DFT results

BaIn2As (No. 99) by r²SCAN+rVV10 => states at the Fermi level per eV per atom of its element (Ba 5d) 0.22, states at the Fermi level per eV per atom of its element (In 5s) 0.031, states at the Fermi level per eV per atom of its element (In 5p) 0.20, states at the Fermi level per eV per atom of its element (As 4s) 0.010, states at the Fermi level per eV per atom of its element (As 4p) 0.14
TiFeRhPt (No. 119) by DFT (r2SCAN) => interband ε2 (3 eV) 23, interband ε2 (5 eV) 8.2
TaCoIr (C2/m) by DFT (r2SCAN) => mean Bader charge (Ta) 1.51 e, mean Bader charge (Co) -0.03 e, mean Bader charge (Ir) -1.48 e
ErGa3 (No. 221) by DFT (r2SCAN) => states at the Fermi level per eV per atom of its element (Er 5d) 0.44, states at the Fermi level per eV per atom of its element (Ga 4s) 0.13, states at the Fermi level per eV per atom of its element (Ga 4p) 0.26
C12H12CuN2O6S (No. 15) by r²SCAN+rVV10 => bulk over shear modulus 2.78, longitudinal sound speed 4.05 km/s, transverse sound speed 2.00 km/s, mean sound speed 2.24 km/s, Debye temperature 314 K, minimum lattice thermal conductivity 0.99 W/(m K)
Ca2Pt4Zn3 (No. 64) by DFT (r2SCAN) => states at the Fermi level 0.32 per eV per atom
PaPuMoO6 (P-31c) by DFT (r2SCAN) => nearest neighbours (Mo–O) 2.07 Å, nearest neighbours (Pa–O) 2.19 Å, nearest neighbours (Pu–O) 2.31 Å
ZrNi2Al5 (I4/mmm) by DFT (r2SCAN) => computed band gap 0.00 eV
C8H10BrN3O2 (Cc) by r²SCAN+rVV10 => bulk over shear modulus 2.66, longitudinal sound speed 3.97 km/s, transverse sound speed 1.99 km/s, mean sound speed 2.23 km/s, Debye temperature 313 K, minimum lattice thermal conductivity 0.98 W/(m K)
La5C2Cl9 (No. 2) by r²SCAN+SOC => valence spin splitting 0.00 meV, valence spin splitting coefficient α 0.00 eV Å, conduction spin splitting 0.00 meV, conduction spin splitting coefficient α 0.00 eV Å
BaCaCu2P2 (No. 164) by DFT (r2SCAN) => field gradient Vzz (P) -1.99 ×10²¹ V/m², field gradient's asymmetry (P) 0.00
Sr2Pd4InBi3 (No. 115) by r²SCAN+rVV10 => mean Bader charge (Sr) 1.42 e, mean Bader charge (Pd) -0.72 e, mean Bader charge (In) 0.28 e, mean Bader charge (Bi) -0.08 e